Simulation summary

formula & space group & case & method & remark & result \\
\hline
MnN (manganese mononitride) & I4/mmm, No. 139 & Li replacing Mn, 1 in 16 & AM05 & - & density of states within about 0.4 eV of the Fermi level 0.539 states/eV per atom; spin polarisation near the Fermi level 0.87 %; net spin moment of the cell 4.584 μB; largest spin moment on one atom 2.870 μB \\
La$_{5}$Ge$_{2}$Te & Fmmm, No. 69 & neutral antisite Ge on the Te sublattice, 32-atom cell & r²SCAN & - & mean outward shift of the defect site's first shell of neighbours -0.116 Å; largest shift of a host atom 0.406 Å \\
RbAgO$_{2}$ & Cmcm, No. 63 & (100) face, 7.0 Å film & r²SCAN & - & surface energy 0.2 J/m² \\
YBiO3 & R-3 & (0001) surface, 14.8 Å film & HSE & - & ionization potential 6.9 eV \\
BiMgPSr2 & #36 & - & r²SCAN & - & formation energy -1.1 eV per atom \\
Cs$_{3}$CoH$_{6}$ & Fm-3m, No. 225 & neutral missing Cs atom (6-fold site), 30-atom cell & DSH & doubtful & calculated widest gap near the Fermi level 3.737 eV \\
NiAu4Cu5 & P4/mmm & - & BEEF-vdW & - & density of states within about 0.2 eV of the Fermi level 0.352 states/eV per atom \\
thortveitite-type scandium digermanate & - & W replacing Ge, 1 in 6 & GGA-PBEsol & doubtful: two programs disagree under PBEsol & largest spin moment on one atom 0.803 μB \\
Fe$_{4}$Al$_{3}$Si & P4/mmm, No. 123 & Pb replacing Al (14-fold site), 1 in 12 & TM & - & density of states within about 0.4 eV of the Fermi level 0.906 states/eV per atom; spin polarisation near the Fermi level -43.66 %; net spin moment of the cell 5.657 μB; largest spin moment on one atom 0.646 μB \\
Ta2Co & I4/mcm & Au substituting for Co, 1 in 8 & HSE & - & substitution energy 0.3 eV \\
CaSeO$_{4}$ (calcium selenate) & I4$_{1}$/a, No. 88 & neutral missing Ca atom, 24-atom cell, from the pure elements & SevenNet-0 (machine-learned potential) & - & formation energy 10.4 eV \\
Sr$_{2}$ZnO$_{3}$ & C2/c, No. 15 & - & GGA-PBEsol & - & formation energy -2.4 eV per atom \\